Simulation summary

Ga2OSe2 (Cm, No. 8) was studied in r2SCAN+rVV10, where its highest hole effective mass in any crystal direction equals 4.54 m0, its energy separation between the highest and second-highest valence bands at the VBM k-point equals 0.16 eV, its minimum CB to CB+1 separation ΔE_min around the CBM equals 0.94 eV, its minimum energy spacing between the highest and second-highest valence bands near the band edge equals 0.13 eV and its avg. intralayer electron eff. mass equals 0.15 m0. Within r2SCAN+rVV10, AgBa2Sb (Fm-3m, No. 225) is found to have an atomic volume of 35.2 A^3/atom. Within r2SCAN meta-GGA, BGa2Ni6 (Fm-3m, No. 225) is found to have a solar absorptance α_s (flat surface) of 38 %, a Q_LSP (−ε′/ε″) at 633 nm of 0.60, a R at 633 nm of 64 % and a visible light transmittance of a film 10 nm thick of 33 %. Within r2SCAN+rVV10, Ge3Sn2Y3 (Cmcm, No. 63) is found to have a signed spin polarisation of the current (majority +, minority −) of 0.0 %, a √⟨v_F²⟩ of 5.23 10⁵ m/s, a minimum plasma energy ħω_p over all directions of 1.41 eV, a ρ_0λ of 21.4 10⁻¹⁶ Ω m², a best-axis ρλ product of 11.9 10⁻¹⁶ Ω m² and a worst-axis ρλ product of 94.8 10⁻¹⁶ Ω m². Ba2Mg17 (R-3m, No. 166) (compare: elements) was studied in RPBE, where its volume V from the Hammer–Hansen–Nørskov functional (RPBE) equals 27.73 A^3/atom and its RPBE enthalpy of formation ΔH_f at 0 K equals -0.063 eV per atom. Within a learned potential, which relaxed it where DFT didn't, IrO2 (iridium(IV) oxide) (Pbcn, No. 60) is found to have a MLIP equilibrium volume V_0 of 10.37 A^3/atom, a MLIP formation energy of the MLIP-relaxed structure of -0.808 eV per atom and a MLIP E_hull (MLIP-relaxed structure) of 75 meV atom⁻¹. Within r2SCAN meta-GGA, AgS2Y (R-3m, No. 166) is found to have a computed lowest direct bandgap of 2.63 eV. Within r2SCAN meta-GGA, Sr(N3)2 (strontium diazide) (Ccce, No. 68) is found to have a ρ of 2.70 g/cm³, a formation energy with respect to competing phases of 98 meV atom⁻¹ and an atomisation energy per atom of 4.55 eV per atom. Experimentally, Sr(N3)2 (Fddd) has a density of 2.73 g/cm³.